Calculated properties

Calculations on beta-B2O3 (Cmc21) with derived from r²SCAN and from diffusion Monte Carlo on cohesion (with LDA's fixed nodes) yield a DMC atomization energy per unit volume of 0.898 eV/Å³.

With r²SCAN, we obtain for Fe2N (diiron nitride) (P-1) a theoretical density of 6.81 g cm⁻³, an atomisation energy per atom of 4.73 eV/atom and a density of states at the Fermi level of 0.472 per eV per atom. When Fe2N (phase not stated) is measured, the density is 7.08 g/cm³ (X-ray density).

Calculations on Al2IrO6 (C2) with r²SCAN yield a maximum local moment m_max of 1.00 μ_B, a saturation magnetization of 0.00 T and an energy advantage of parallel spin alignment over the best alternative arrangement of -104.9 meV per magnetic atom.

With r²SCAN, we obtain for the (112) surface of YNb2Al4 (I4/mmm) a surface formation energy of 1.80 J/m2.

With r²SCAN, we obtain for NiPd5In2 (P4/nmm) a K0 of 162 GPa.

With r²SCAN+DMFT at 600 K with a fixed double counting, we obtain for Zr6MnRu3Ga2O2 (R-3m) (double counting: fixed, bands: r2scan, kelvin: 600) a magnetic-ion character at the poorer band edge in DMFT, set to 0 if gapless or if a wide band determines the gap of 0.00 %.

With r²SCAN+rVV10, we obtain for NaAgPdSe2 (Cmc21) a K0 of 55 GPa.

Calculations on Be4NiO5 (Pca21) with r²SCAN+U yield a G-modulus of 129.7 GPa and an E of 322 GPa.

With r²SCAN, we obtain for Cu6ZnSn (R-3m) a formation energy from the elements of 0.02 eV/atom.

Calculations on Ca3AsP (Pnma) with HSE06 yield a calculated lowest direct bandgap of 1.52 eV.

Calculations on Co3Rh4Pt (P-6m2) with r²SCAN yield a formation energy from the elements of -0.01 eV/atom.

With r²SCAN+U, we obtain for NiMnPtO5 (P-1) a maximum local moment m_max of 2.50 μ_B, a saturation magnetization of 0.00 T and an energy advantage of parallel spin alignment over the best alternative arrangement of -16.7 meV per magnetic atom.

With HSE06, we obtain for LiBiS2 (P-3m1) a calculated lowest direct bandgap of 1.59 eV.

With r²SCAN+rVV10, we obtain for LaBiZnO4 (C2221) (non-spin-polarized) an average volume per atom of 14.4 A^3/atom.

Calculations on Sr2TeO5 (Pnma) with r²SCAN yield a calculated electronic band gap of 2.99 eV.

Calculations on Si2CO6 (R-3) with r²SCAN+rVV10 yield a formation energy from the elements of -2.47 eV/atom.